{"formula": "initially bare ZrN(100), after adsorbing 28.6 O per nm²", "case": "0.84 nm² cell", "xc": "r2SCAN+rVV10", "remark": "a rebuilt layer, which a real surface needn't reach; from a provisional projection; its electronic state is in doubt; the slab may be too thin", "mean ICOHP of the intact Zr–N back bonds before modification, for surface Zr bonded to 5 O of the added atoms [eV]": -3.76, "average Zr-N back-bond ICOHP after surface modification (unbroken bonds, surface Zr with 5 added O) [eV]": -3.31}